Computed values

CuMnPtO$_6$ [P$\bar{3}$1c] | r²SCAN | NN Mn–O separation 1.88 angstrom | NN Pt–O separation 1.97 angstrom | NN Cu–O separation 2.02 angstrom
Co$_4$RuAl$_5$ [P4/mmm] | r²SCAN | NN Co–Al separation 2.46 angstrom | NN Ru–Al separation 2.53 angstrom
Ti$_4$C [R$\bar{3}$m] | r²SCAN | NN Ti–C separation 2.10 angstrom | d$_{NN}$(Ti–Ti) 2.84 angstrom
AgAuBr$_3$ [P$\bar{1}$] | r2SCAN+rVV10 | NN Au–Br separation 2.52 angstrom | NN Ag–Br separation 2.71 angstrom
Sr$_3$CaSn$_4$O$_{12}$ [Pm] | r²SCAN | NN Sn–O separation 2.05 angstrom | NN Ca–O separation 2.39 angstrom | NN Sr–O separation 2.49 angstrom
Sn$_2$Se$_3$ [Cc] | r2SCAN+rVV10 | NN Sn–Se separation 2.51 angstrom
Mn2CoRu [P4/mmm] | r²SCAN | NN Mn–Co separation 2.48 angstrom | NN Mn–Ru separation 2.59 angstrom
Ag$_3$Zn$_2$Al$_6$ [R$\bar{3}$m] | r²SCAN | NN Zn–Al separation 2.72 angstrom | NN Ag–Al separation 2.79 angstrom
C$_{12}$H$_8$N$_2$O$_4$Pd [P2$_1$/c] | r2SCAN+rVV10 | NN H–C separation 1.08 angstrom | NN C–O separation 1.23 angstrom | NN N–C separation 1.33 angstrom | NN N–Pd separation 1.99 angstrom
CaTmCuSe3 [Cmcm] | r²SCAN | NN Cu–Se separation 2.43 angstrom | NN Tm–Se separation 2.81 angstrom | NN Ca–Se separation 2.99 angstrom
Cs3InO3 [C2/m] | r2SCAN+rVV10 | NN In–O separation 2.04 angstrom | NN Cs–O separation 2.80 angstrom
V$_3$FeRu [C2/m] | r²SCAN | NN V–Fe separation 2.51 angstrom | NN V–Ru separation 2.53 angstrom | d$_{NN}$(V–V) 2.55 angstrom
LaMn$_2$B$_2$ [I4/mmm] | r²SCAN | NN Mn–B separation 2.08 angstrom | NN La–B separation 3.11 angstrom
VO(AsO$_4$) [P2$_1$/c] | r²SCAN | NN V–O separation 1.56 angstrom | NN As–O separation 1.68 angstrom
TiNiGe half-Heusler | r²SCAN | NN Ni–Ge separation 2.43 angstrom | NN Ti–Ni separation 2.43 angstrom
MoSb$_2$ [Cmc2$_1$] | r²SCAN | NN Mo–Sb separation 2.78 angstrom